According to vdW-DF2, monoclinic Ca6Se3O2 (space group No. 12) (+1% biaxial strain in the (001) plane) (remark: without LO-TO splitting) has a highest-frequency Γ mode without LO–TO splitting of 303 cm^-1.
At the SCAN level, trigonal B4N3As (space group No. 156) (+2.4% biaxial strain in the (0001) plane, other dimensions held) shows a mean density of states in a window of roughly ±0.2 eV centred on EF of 0.111 states/eV per atom.
At the HISS level, tetragonal GaKTe2 (space group No. 140) shows an atomic volume of 32.5 Å3/atom.
According to r²SCAN, CsLiSe (space group P-6m2) has a crystallographic density Dx of 3.911 g cm⁻³, a mean nearest-neighbour distance of 2.957 Å, a unit cell dimension a of 4.449 Å, a unit-cell edge length c of 5.421 Å and an avg. NN distance at the Se site (3 neighbors) of 2.568 Å.
According to HSE06, monoclinic CdZnMg2Te4 (space group No. 6) (+2.4% biaxial strain in the (001) plane, other dimensions held) has a calculated electronic band gap of 2.15 eV.
According to PBEsol, tetragonal NiAgRu2 (space group No. 99) has an atomic volume of 13.5 Å3/atom.
At the PBEsol level, tetragonal Al5As4Sb (space group No. 119) (remark: doubtful) shows an ε∞ (isotropic average) of 10.13, an average lattice thermal conductivity at room temperature of 33.17 W/m-K, a 300 K lattice thermal conductivity (LTC) transverse to the c axis of 39.02 W/m-K, an average lattice thermal conductivity of the isotopically pure crystal at room temperature of 33.40 W/m-K and a directionally averaged long-wavelength refractive index of 3.183.
At the r²SCAN-L level, hexagonal HgMg3O4 (space group No. 187) shows an atomic volume of 13.0 Å3/atom.
At the r²SCAN level, cubic Zr3HfC (space group No. 221) shows a Poisson's ratio (Voigt–Reuss–Hill average) of 0.301, an isotropic aggregate VP of 5.243 km s⁻¹, a shear sound speed (polycrystalline) of 2.800 km s⁻¹ and a Debye temperature from elastic constants of 345.0 K.
According to HSE06, orthorhombic AuV (space group No. 51) has an atomic volume of 15.1 Å3/atom.
At the r²SCAN level, Ru2TiCN2 (space group I4/mmm) shows a crystallographic density Dx of 8.131 g cm⁻³, a mean nearest-neighbour distance of 2.074 Å, a unit cell dimension a of 3.064 Å, a unit-cell edge length c of 12.62 Å and an avg. NN distance at the Ru site (6 neighbors) of 2.139 Å.
According to PET-OMAD-S (machine-learned potential), cubic IrNaCs2Cl6 (space group No. 225) (-0.8% uniaxial strain along [110]) has an elastic strain energy of 0.157 meV/atom and a stress along the uniaxial loading direction (positive for tension) of -0.246 GPa.